Calculated properties

Crystal	Symmetry	System	Method	Remark	Result
Mo(N(CH3)2)4 adsorbed on Mo(110) precovered with 9.1 NH per nm²	-	1.75 nm² cell	rev-vdW-DF2	the layer rearranges into a higher form than its reference, and a lower one may exist	nearest-neighbour distance from adsorbate Mo to surface Mo 2.77 angstrom; minimum bond length from adsorbed-species nitrogen to surface molybdenum 2.23 angstrom; d_max(Mo-N) within the adsorbate 2.11 angstrom; d_max(C-N) within the adsorbate 1.48 angstrom
dissociation of adsorbed SiHCH₃ into SiCH₃* and H* on Si-terminated CoSi₂(111)	-	-	RPBE//rev-vdW-DF2	not checked against measurements	ΔrE for separately adsorbed species -0.39 eV
TiNiGe	Pnma	r2SCAN structure, axes b < a < c	r2SCAN + spin-orbit coupling	-	ballistic conductance per unit area across the (111) plane 0.0697 ×10¹⁵ S/m²
aqueous cleavage of the Ga-O bond of Ga(OH)2(H2O)-OIn(OH)2(H2O) (a cluster model of an oxide of In, Ga, Zn or Sn, such as IGZO or ITO) by HF2⁻	-	3 added explicit waters, c(etchant) = 1 mol/L, via initial addition of the new group to the metal	LC-ωPBE-D3(BJ)/SMD//B3LYP-D4	this method missed its lab check; includes the metal's uptake of water; the metal may hold too few waters; forms with a further bridge, which can be much lower, were left out	Gibbs free energy of the reactant complex relative to the separated reactants at 25 °C -41.9 kJ mol⁻¹; Gibbs free energy of the first transition state (Ga-F bond formation) relative to the separated reactants at 25 °C -27.4 kJ mol⁻¹; ΔG(INT1) at 25 °C relative to separated reactants (scissile bond intact, incoming non-water ligand coordinated to the metal) -33.9 kJ mol⁻¹; Gibbs energy of the Ga–F bond-forming transition state (TS2) at 25 °C measured from the reactants at infinite separation -27.8 kJ mol⁻¹; relative Gibbs energy ΔG of INT2 (bond uncleaved, incoming non-water group bound to the metal, 25 °C, separated reactants as zero) -41.2 kJ mol⁻¹; relative free energy of the product complex (PC) at 25 °C, with the sum of the isolated reactants set to zero -29.8 kJ mol⁻¹
dried amorphous SiO2, with strained, exposed Si and 1.4 free OH per nm²	-	Ga atom (in C4H10Ga; bonded to 2 C, and to O of the surface) of reacted GaEt3 (split into C4H10Ga (on O) and C2H5 (on Si)), coverage 0.69 per nm²	PBEsol ΔSCF on r2SCAN+rVV10 geometries	its lab check passed, but had no case like this; one small patch, and a learned potential made the glass; the surface is metastable, as it has a lower form; its calibration, in a metal, may not carry over; other products may be lower	Ga 2p3/2 core ionization energy (relative to the vacuum level of the surface with no adsorbate, calibrated using one experimental peak) 1123.11 eV
wurtzite AlN	P63mc	interstitial Au	DD-RSH-CAM	a lower state may be missing; spin-orbit coupling matters here, and is left out; less sure for a partly filled d or f shell; a charge may not be stable; this method missed its lab check	(3+/2+) triple donor level above the valence band 0.50 eV; (3+/2+) triple donor level below the conduction band 5.90 eV; (2+/1+) double donor level above the valence band 0.68 eV; (2+/1+) double donor level below the conduction band 5.72 eV
anatase-type TiO₂ doped with 1 Ti-site Lu and 1 O-site F per 8 formula units	-	lowest arrangement found, stress-free, space group Cmm2, the ideal anatase cell's axes a ≤ b, single domain at 0 K and fixed strain	DFT (LDA)	the same calculation in r2SCAN+rVV10 missed its lab check	avg. static dielectric constant κ 48.7; static k-value in the a direction 39.1; b-axis static dielectric constant 84.8; c-axis static κ 22.2
O vacancy with added F near the amorphous HfO₂/amorphous InGaZnO₄ interface	-	0.8 Å into the a-InGaZnO₄ from interface 1	hybrid DFT (HSE06)	one site in one model; includes a wider rearrangement of the stack; not checked against measurements	Eb(F) at constant q = +1 (vs. free F atom, Eb > 0 means bound) 5.90 eV
2H-MoS₂	-	interstitial Ag	DD-RSH-CAM	this charge state isn't settled	shortest Ag–S bond length, q = -1 2.53 angstrom
Al1 Ir1	Pm3̄m	free-standing wire, 0.57 nm across and running along [110],, wire stoichiometry Al₄Ir₄, 8 atoms in the 1D unit cell	PBEsol on rescaled r2SCAN geometries	this method missed its lab check on elements' work functions; counted from a Fermi level inside its gap	work function Φ 4.63 eV
Nb-doped 2H-MoSe₂ (P63/mmc, 12.5% of Mo sites substituted, 2.0×10²¹ cm⁻³)	-	layered bulk crystal, periodic neutral dopants, pristine r2SCAN+rVV10 cell, no SOC	LAK on r2SCAN+rVV10 geometries	the same calculation in HSE06 missed its lab check; the sampled k-points may miss some valleys	hole conductivity effective mass 1.09 m₀; ωp (unscreened) 1.60 eV
wurtzite AlN doped with 33.3% La on the cation sites	-	(0001) thin film under +2% biaxial strain, one quasirandom Al₃₂La₁₆N₄₈ supercell	DFT (r2SCAN)	not checked against measurements	lattice constant a 3.454 angstrom; c-axis lattice constant 5.320 angstrom